{"compound": "VPt", "space_group": "P4/mmm, no. 123", "method": "HSE12s+SOC", "lowest zone-center optical phonon frequency (negative if imaginary) [cm^-1]": 179.8}
{"compound": "MgHg₃O₄", "space_group": "I4/mmm, no. 139", "method": "PBEsol", "V/N [A^3/atom]": 13.4}
{"compound": "Sn₄S₃Se₃Te₂", "space_group": "P3m1, no. 156", "method": "HISS", "average DOS within approximately ±0.4 eV of the Fermi level [states/eV per atom]": 0.144}
{"compound": "MoAl4", "space_group": "I4/m", "method": "PBEsol", "remark": "without LO-TO splitting", "ω_max(Γ) [cm^-1]": 376}
{"compound": "Zr₅W", "space_group": "C2/m, no. 12", "system": "lattice fixed to that of Ta₅W", "method": "OFR2", "average DOS within approximately ±0.2 eV of the Fermi level [states/eV per atom]": 1.198}
{"compound": "MgBe2S3", "space_group": "Cc", "method": "PBEsol", "average ε∞": 5.016, "polarization-averaged long-wavelength refractive index": 2.240}
{"compound": "Be₂SnSiAs₄", "space_group": "I4̄, no. 82", "method": "evGW0@r²SCAN", "theoretical direct band gap [eV]": 1.649}
{"compound": "PbFCl-type LaSeF", "space_group": "P4/nmm", "method": "PBEsol", "K0 [GPa]": 91}
{"compound": "B₅Bi₂As₂Sb", "space_group": "R3m, no. 160", "system": "-1% equibiaxial strain in (0001)", "method": "PBEsol", "E(ε) − E(0) [meV/atom]": 2.831, "average of the two in-plane principal stresses (tension taken as positive) [GPa]": -2.720}
{"compound": "TaPtGa", "space_group": "P6₃/mmc, no. 194", "method": "HSE06", "average DOS within approximately ±0.2 eV of the Fermi level [states/eV per atom]": 0.463}
{"compound": "Cs₃RhF₆", "space_group": "R3̄, no. 148", "method": "LDA", "stiffness matrix element C11 [GPa]": 58.16, "stiffness matrix element C12 [GPa]": 41.29, "stiffness matrix element C13 [GPa]": 33.55, "stiffness matrix element C33 [GPa]": 51.91, "stiffness matrix element C44 [GPa]": 11.45}
{"compound": "Hg₃ZnTe₄", "space_group": "I4̄2m, no. 121", "method": "PET-MAD-S 1.6 (machine-learned potential)", "E_f [eV/atom]": -0.31}